DFT results

CaPdSn (space group P4/nmm) was studied in HSE06, where its calculated band gap equals 0.00 eV.

Experimentally, Zn2GeO4 (R-3) has a band gap of 4.68 eV. cubic spinel zinc orthogermanate (space group Fd-3m) was studied in r2SCAN+D3(BJ)-ATM, where its calculated band gap equals 2.24 eV.

AlAuI4 (space group I-4) was studied in HSE06, where its calculated band gap equals 3.45 eV.

BiAuTe2 (space group R-3m) (with the lattice vectors of InBiTe2) was studied in HSE06, where its calculated band gap equals 0.00 eV.

Within r2SCAN+D3(BJ)-ATM, GaIn3Te6 (space group R3) is found to have a calculated band gap of 0.00 eV.

GaInSe2 (space group P2_1/m) was studied in r2SCAN, where its calculated band gap equals 0.73 eV.

Within DD-RSH-CAM, ZrLaSbO6 (space group P312) is found to have a calculated band gap of 6.57 eV.

Within HSE06, NiAs-type IrSn (space group P63/mmc) (+1.5% biaxial strain in the (11-20) plane) is found to have a calculated band gap of 0.00 eV.

AlMgScO4 (space group R3m) was studied in HSE06, where its calculated band gap equals 6.11 eV.

Within QSGW, strontium thioaluminate (SrAl2S4) (space group I422) ((110) biaxial strain, ε = -1.6%) is found to have a calculated band gap of 5.99 eV.

GaSc3Ca2Te8 (space group Pm) (with the lattice vectors of Ca2Al3GaTe8) was studied in optB88-vdW, where its calculated band gap equals 0.89 eV.

SnCdCu2S2Se2 (space group C2) was studied in M06-2X, where its calculated band gap equals 3.68 eV.

In the lab, unstrained AgGaSe2 (chalcopyrite, I-42d) shows a band gap of 1.83 eV (300 K). AgGaSe2 (space group P-4m2) (+0.8% uniaxial strain along [110]) was studied in GW (G0W0@r2SCAN), where its calculated band gap equals 0.83 eV.

InHCl (space group I4/mmm) (at 6 GPa) was studied in evGW@r2SCAN, where its calculated band gap equals 3.63 eV.

GaAl3N2P2 (space group Cmm2) was studied in vdW-DF-cx, where its calculated band gap equals 0.00 eV.

K3NaN4I2 (space group Cm) was studied in HSEsol, where its calculated band gap equals 0.00 eV.

Within vdW-DF3-opt1, InAlNi8Sc2 (space group Immm) is found to have a calculated band gap of 0.00 eV.

Hg5Mg3S6Se2 (space group P3m1) was studied in r2SCAN+rVV10+SOC (remark: doubtful: the gap is so narrow that the bands may be crossed or inverted), where its calculated band gap equals 0.04 eV.

Within GW (G0W0@HSE06), ZrPtS2Se2 (space group C2/m) is found to have a calculated band gap of 1.23 eV.

KTlTeSe4 (space group Cm) (+2.4% biaxial strain in the (001) plane, other dimensions held) was studied in HSE06, where its calculated band gap equals 1.41 eV.

GaScN2 (space group P-3m1) was studied in LDA, where its calculated band gap equals 0.44 eV.

Within optB86b-vdW, MoCu2Br6 (space group R-3) ((0001) biaxial strain, ε = +1.2%) is found to have a calculated band gap of 0.00 eV.

ZnBe2MgSeS3 (space group Cm) was studied in HSE06, where its calculated band gap equals 3.62 eV.

Within DD-RSH-CAM, lead(II) zirconate (PbZrO3) (space group P2_1/m) (P = 16 GPa) is found to have a calculated band gap of 4.15 eV.